Within r2SCAN ΔSCF on HSE06 geometries, an O atom (bonded to 3 Al at 1.79 to 1.92 Å; 2.7 Å from the defect's centre; 5.4 Å into the amorphous Al2O3 from the other interface) at an O vacancy with added F (charge +1; 5.1 Å into the amorphous Al2O3 from the interface) in a stack of amorphous Al2O3 on amorphous In3GaZn2O8 (remark: atoms' shifts narrowly missed their lab check; one small model of the interface) is found to have a ΔBE(O 1s) vs. the interior mean of defect-free amorphous Al<sub>2</sub>O<sub>3</sub> of 0.86 eV.

Within r2SCAN ΔSCF, a defect pair of Hf-site Ti and a Si-on-Hf antisite defect in zircon-type HfSiO<sub>4</sub> (charge 0, atom: O with 2 Si at 1.65 to 1.72 Å and 1 Ti at 2.69 Å, 1.7 Å from the defect) (remark: such values missed their lab check) is found to have an O 1s XPS chemical shift relative to the defect-free host of 0.41 eV, an O 1s initial-state CLS vs. defect-free bulk of 0.28 eV and a core-hole screening component of the oxygen 1s XPS chemical shift vs. the defect-free crystal of 0.13 eV.

An O atom (of a hydroxyl; neighbours Ga at 1.93 Å (which has 5 O), In at 2.34 Å (6 O), In at 2.40 Å (5 O); H at 0.984 Å; 0.98 Å from the defect) at interstitial H (charge -1; as a hydroxyl; nearest metals Ga at 2.4 Å, In at 2.5 Å, In at 2.7 Å, In at 2.9 Å and In at 3.0 Å) in a-In-Ga-O (cation ratio In:Ga = 2:1) was studied in LAK ΔSCF on r2SCAN geometries (remark: a learned potential made the glass; the structure isn't a minimum in HSE06; it may ionize in a larger cell; metals trap two of the electrons, and in HSE06 such forms are almost never as stable as charge +1; without the cell's charged background, about 0.2 eV higher per unit of positive charge), where its ΔE<sub>B</sub>(O 1s) with respect to the pristine-film O average equals 1.84 eV.

Within LAK ΔSCF on r2SCAN geometries, an O atom (of a hydroxyl; neighbours In at 2.27 Å (which has 6 O), In at 2.31 Å (4 O), In at 2.32 Å (6 O); H at 0.983 Å; 0.98 Å from the defect) at interstitial H (charge -1; as a hydroxyl; nearest metals Zn at 2.4 Å, In at 2.6 Å, In at 2.7 Å, Zn at 2.8 Å and In at 2.9 Å) in a-In-Zn-O (cation ratio In:Zn = 2:1) (remark: a learned potential made the glass; it may ionize in a larger cell; metals trap two of the electrons, and in HSE06 such forms are almost never as stable as charge +1; includes a lasting rearrangement of the glass; without the cell's charged background, about 0.2 eV higher per unit of positive charge) is found to have a ΔE<sub>B</sub>(O 1s) with respect to the pristine-film O average of 1.43 eV.